rhombohedral MgLa$_2$SnO$_6$ (space group R-3); SOGGA; cell volume per atom 12.7 Å³ per atom
trigonal HfPtS$_3$Te (space group P3m1); DFT (LDA); formation energy -1.02 eV atom⁻¹
cubic Cu$_3$AgBr$_4$ (space group P-43m); DFT-HSE06; cell volume per atom 25.3 Å³ per atom
tetragonal MgZr$_4$Zn (space group P4/mmm); DFT (LDA); N(E) within ~0.4 eV of E$_F$ 0.977 states/eV per atom
hexagonal Ag$_2$Cu (space group P6$_3$/mmc); LDA+SOC; N(E) within ~0.2 eV of E$_F$ 0.282 states/eV per atom
trigonal Ba$_3$FeBi$_2$O$_9$ (space group P-3m1), pressurized to 6 GPa; DFT-PBEsol; N(E) within ~0.4 eV of E$_F$ 0.252 states/eV per atom; spin polarization near the Fermi level -55.42 %; largest local spin magnetic moment μ$_{spin}$ 2.617 μ_B
NbW (space group Cmmm); vdW-DF-cx; N(E) within ~0.2 eV of E$_F$ 0.617 states/eV per atom; Fermi-surface average of v$_F$ 7.592 10⁵ m/s; direction-averaged ω$_p$ 8.143 eV; ρ$_{0λ}$ averaged over transport directions 6.732 10⁻¹⁶ Ω m²
cubic Be$_4$IrAl (space group F-43m); LDA (VWN); m$_e$* 0.21 m_0
AgPbSeF (space group P4/nmm); N12; theoretical minimum direct band gap 1.572 eV
LaH2Br (space group R-3m), at 4.5 GPa; LDA (VWN)+SOC; theoretical bandgap 2.07 eV
RbVTe3 (space group C2221); DFT-HSE06; theoretical bandgap 0.00 eV
cubic Mn$_3$Pt (space group Pm-3m), +3% biaxial (110) strain at constant perpendicular cell length; DFT-r2SCAN; net magnetic moment μ 2.88 μB/atom
tetragonal LuScNb$_2$O$_8$ (space group I-4m2), lattice fixed to that of LuScV$_2$O$_8$; M06-SX; theoretical bandgap 6.28 eV
ScAlN2 (space group R3m), at 8 GPa; GLLB-SC (remark: doubtful); harmonic average of the effective mass of holes over crystal directions 1.940 m_0
tetragonal HfNbZn$_6$ (space group P4/mmm); DFT-HSE06; N(E) within ~0.2 eV of E$_F$ 0.392 states/eV per atom
tetragonal In$_2$Al (space group P4/mmm); WC; N(E) within ~0.2 eV of E$_F$ 0.438 states/eV per atom